Calculated properties

zinc blende Ga0.75Sc0.25N doped with 2.08% Gd on the cation sites, unstressed, disorder represented by a single Ga35Sc12GdN48 quasirandom cell by DFT-LDA (remark: not checked against measurements) → energy relative to the wurtzite phase 53.7 meV per formula unit
(110) surface of molybdenum with a 2×1 superstructure of oxygen in threefold hollows at half-monolayer coverage, surface O atom (bonded to 3 Mo, and to Al of the adsorbate; 0.2 Å above the adsorbate-free surface's top heavy atom; one of 2 alike) beside reacted AlMe2Cl (split into CH3AlCl (on Mo and O) and CH3 (on Mo)), adsorbed at an areal density of 0.89/nm² by r²SCAN+rVV10 (remark: other products may be lower) → shortest bond length O-Mo 2.07 Å, longest bond length O-Mo 2.30 Å, bond length O-Al (to the adsorbate) 1.81 Å
amorphous InGaZnO4, Zn atom (bonded to 4 O; 3.84 Å from the defect) at an O vacancy (charge +2; the missing O was bonded to 2 Ga and 1 Zn; nearest metals Zn at 1.8 Å, Ga at 2.2 Å, Ga at 2.3 Å, Zn at 2.9 Å and Zn at 3.4 Å) by r²SCAN (remark: not checked against measurements; a learned potential made the glass; without the cell's charged background, about 0.2 eV higher per unit of positive charge; with the core hole its sign may differ) → initial-state Zn 1s binding-energy shift (relative to its element's mean in the defect-free film) -0.09 eV, initial-state Zn 1s binding-energy shift (relative to the same atom without the defect) -0.13 eV
the aqueous conversion of [Cu(HSO4)(H2O)3] (distorted seesaw, singlet, ligand bound by 1 sulfuryl O, protonated at sulfuryl O) to [Cu(HSO4)(H2O)] (linear, singlet, ligand bound by 1 sulfuryl O, protonated at sulfuryl O), balanced by liquid water; ligand, in any protonation state: sulfate by ωB97M-V/SMD//B3LYP-D4 with no outer waters (remark: not checked against measurements) → standard Gibbs energy change at 25 °C 3.6 kJ/mol
periclase (MgO), As substitutional on Mg (AsMg), defect charge +3, concentration 1e20 cm⁻³, carrier-phonon scattering not included by HSE06 (partly with r²SCAN force constants) + T-matrix and Boltzmann transport (remark: the same calculation in r2SCAN missed its lab check on dopants that give free carriers; the defect's scattering is probably a little low) → lattice thermal conductivity at 300 K (free paths limited by boundaries to 20 nm) 15.8 W/(m K), lattice thermal conductivity at 300 K (free paths limited by boundaries to 100 nm) 24.0 W/(m K), lattice thermal conductivity at 300 K (free paths limited by boundaries to 1000 nm) 32.2 W/(m K)
gas-phase EI fragmentation MoClBr + e⁻ → [MoBr]⁺ + Cl + 2e⁻ by r²SCAN-D4//ωB97X-D3(BJ) (remark: not checked against measurements) → thermochemical threshold energy at 0 K 12.18 eV
gaseous GaF3(CO), name: carbonyltrifluorogallium by ωB97M-V//ωB97X-D3(BJ) (remark: not checked against measurements; DFT may falsely share the charge between the ion's pieces) → adiabatic ionization energy (the cation is in loosely held pieces) 12.41 eV
interstitial H in a non-crystalline In-Ga-Zn mixed oxide (In:Ga:Zn = 2:1:3 by moles of metal), 162-atom supercell, sample 6 by HISS + transition-state theory with r²SCAN prefactors (remark: a learned potential made the glass; the activation energy is too high, to judge by measurements) → activation energy of the defect's diffusivity (charge +1, 100 to 400 °C) 1.50 eV, log10 of the diffusivity's Arrhenius prefactor in cm²/s (charge +1, 100 to 400 °C) -1.0
non-crystalline In–Ga–Zn oxide with [In]:[Ga]:[Zn] = 2:3:1, Ga atom (bonded to 5 O; 2.63 Å from the defect) at an O vacancy (charge +2; the missing O was bonded to 1 In and 2 Ga; nearest metals In at 2.1 Å, Ga at 2.3 Å, Ga at 2.5 Å, Ga at 2.6 Å and Ga at 3.5 Å) by r²SCAN (remark: not checked against measurements; a learned potential made the glass; without the cell's charged background, about 0.2 eV higher per unit of positive charge; with the core hole its sign may differ) → initial-state Ga 1s binding-energy shift (relative to its element's mean in the defect-free film) -0.21 eV, initial-state Ga 1s binding-energy shift (relative to the same atom without the defect) -0.23 eV
(-301) twinning boundary in the β polymorph of Ga2O3 by r²SCAN (remark: not checked against measurements) → work of separation 1.41 J/m²
amorphous In-Ga-Zn oxide (In:Ga:Zn = 4:2:3), O atom (bonded to 2 In and 2 Ga; to 1 In and 2 Ga without the defect; 2.36 Å from the defect) at an O vacancy holding two H (charge +2; as one H on metal and a hydroxyl; the missing O was bonded to 3 In; nearest metals In at 2.0 Å, In at 2.2 Å, In at 2.2 Å, Ga at 3.0 Å and Zn at 3.1 Å) by r²SCAN (remark: not checked against measurements; a learned potential made the glass; without the cell's charged background, about 0.2 eV higher per unit of positive charge; with the core hole its sign may differ) → initial-state O 1s binding-energy shift (relative to its element's mean in the defect-free film) 0.67 eV, initial-state O 1s binding-energy shift (relative to the same atom without the defect) 0.77 eV
amorphous Ga-Zn oxide (Ga:Zn = 5:1), Ga atom (neighbours O at 1.84, 1.84, 1.86 and 1.92 Å; nearest metal Ga at 3.03 Å; 3.19 Å from the defect) at an O vacancy (charge +1; the missing O was bonded to 2 Ga and 1 Zn; nearest metals Ga at 1.8 Å, Ga at 2.1 Å, Zn at 2.4 Å, Ga at 2.8 Å and Ga at 3.2 Å) by LAK on r²SCAN geometries (remark: a learned potential made the glass; this form is never the stable one in HSE06) → net s spin on the atom (in its PAW sphere) 0.004 electrons, net p spin on the atom (in its PAW sphere) -0.002 electrons, net d spin on the atom (in its PAW sphere) -0.001 electrons
reaction of HF with Si(NH2)3–N(CH3)2 (model compound for SiCN) that cleaves the Si–N linkage in aqueous solution, 3 extra explicit H2O, [etchant] = 1 M, associative pathway by r²SCAN-D4/SMD//B3LYP-D4 (remark: this method missed its lab check; the change with temperature is unreliable; ωB97M-V's Si-N barriers are far below those from measured etch rates) → log10 of the Eyring rate per bond in s⁻¹ (80 °C, 1 mol/L of etchant) 8.9
N-terminated rock-salt TiN(111) / Al-terminated θ-CuAl2(110) junction, sequence from the lowest layer up, 19:7 near-coincidence of surface cells, strains within 1.4%, 10° rotation between one crystal's close-packed rows and the next's by r²SCAN (remark: an idealized interface; a layer is distorted or partly rebuilt; a lower structure may exist) → net Bader charge per area of the lower TiN -11.9 e/nm², net Bader charge per area of the upper CuAl2 11.9 e/nm²
H_i close to the Si(110)–SiO2 boundary, site in a-SiO2 at 5.2 Å from interface no. 2, bound to 1 O in the +1 state and to 1 Si in the -1 state by HISS (remark: one site in one model; one charge is only metastable; a lower state of another sort isn't counted; its depth differs with its charge; the same calculation in HSE06 missed its lab check) → transition level above valence band of Si (+1/0) 2.11 eV
Pca2_1 ZrO2 (011) slab in vacuum (8 cation layers), polar axis [001], F-substituted surfaces, 2 O per 38 Å² on each face exchanged for 2 F apiece by r²SCAN+rVV10 (remark: not checked against measurements; it may have no barrier to the lower form; only metastable) → mean cation Bader charge in cation layer 7 (counted from the polarization's positive face) 2.70 e, mean cation Bader charge in cation layer 8 (counted from the polarization's positive face) 2.72 e